First-principles data

GdBi2O4I in No. 123, at T = 600 K
functional: r2SCAN
frequency at which the normalised accumulated lattice thermal conductivity reaches 50%: 58 cm⁻¹
frequency at which the normalised accumulated lattice thermal conductivity reaches 90%: 291 cm⁻¹

Cu3TaTeSe3 in R3m, at 600 K
functional: r2SCAN
frequency at which the normalised accumulated lattice thermal conductivity reaches 50%: 30 cm⁻¹
frequency at which the normalised accumulated lattice thermal conductivity reaches 90%: 56 cm⁻¹

tetragonal Lu2Ge2O7, at T = 600 K
functional: r2SCAN
frequency at which the normalised accumulated lattice thermal conductivity reaches 50%: 54 cm⁻¹
frequency at which the normalised accumulated lattice thermal conductivity reaches 90%: 102 cm⁻¹

Nd2O2(O2) in C2/m, at 300 K
functional: r2SCAN
frequency at which the normalised accumulated lattice thermal conductivity reaches 50%: 71 cm⁻¹
frequency at which the normalised accumulated lattice thermal conductivity reaches 90%: 164 cm⁻¹

NbO(AsO4) in No. 85, at T = 600 K
functional: r2SCAN
frequency at which the normalised accumulated lattice thermal conductivity reaches 50%: 73 cm⁻¹
frequency at which the normalised accumulated lattice thermal conductivity reaches 90%: 279 cm⁻¹

Mg2SnO4 in No. 55, at T = 300 K
functional: r2SCAN
frequency at which the normalised accumulated lattice thermal conductivity reaches 50%: 93 cm⁻¹
frequency at which the normalised accumulated lattice thermal conductivity reaches 90%: 285 cm⁻¹

SrFeTeO6 in C2, at 300 K
functional: r²SCAN+U
frequency at which the normalised accumulated lattice thermal conductivity reaches 50%: 69 cm⁻¹
frequency at which the normalised accumulated lattice thermal conductivity reaches 90%: 230 cm⁻¹

Zr3Pd3Sb4 in No. 220, at T = 600 K
functional: r2SCAN
frequency at which the normalised accumulated lattice thermal conductivity reaches 50%: 36 cm⁻¹
frequency at which the normalised accumulated lattice thermal conductivity reaches 90%: 117 cm⁻¹